{"formula": "MgBePb2P4", "sg": "I-4, #82", "xc": "HSE06", "electron effective mass [m0]": 0.22}
{"formula": "ordered HfGe0.5Si0.5O4", "sg": "I-4, #82", "xc": "r2SCAN", "electron effective mass [m0]": 1.40}
{"formula": "B4NP2As", "sg": "P3m1, #156", "xc": "HSE06", "electron effective mass [m0]": 0.28}
{"formula": "C38H40Cl6N6O2S2", "sg": "P-1, #2", "case": "external pressure of 0.5 GPa", "xc": "AM05", "remark": "doubtful", "electron effective mass [m0]": 1.04}
{"formula": "Cs2TlCl5", "sg": "I4mm, #107", "case": "-0.75% strain applied along the [110] axis", "xc": "r2SCAN", "electron effective mass [m0]": 0.69}
{"formula": "Ag3HfF7", "sg": "Cm, #8", "xc": "PBEsol", "electron effective mass [m0]": 0.66}
{"formula": "AlGaS2Te", "sg": "Pmm2, #25", "case": "shear strain of +1.5% between the [100] and [001] directions", "xc": "TM", "remark": "doubtful", "electron effective mass [m0]": 0.52}
{"formula": "C6H16O14", "sg": "P-1, #2", "xc": "r2SCAN+D3(BJ)", "electron effective mass [m0]": 0.68}
{"formula": "thiourea (CH4N2S) phase VI", "sg": "Pnma, #62", "xc": "HSE06+D3", "electron effective mass [m0]": 1.76}
{"formula": "C14H12F12I2N2", "sg": "P-1, #2", "xc": "LDA", "remark": "doubtful", "electron effective mass [m0]": 1.76}
{"formula": "BeCdSe2", "sg": "I-42d, #122", "xc": "r2SCAN", "electron effective mass [m0]": 0.18}
{"formula": "MgBe4SSe4", "sg": "R3m, #160", "xc": "PBEsol", "electron effective mass [m0]": 0.37}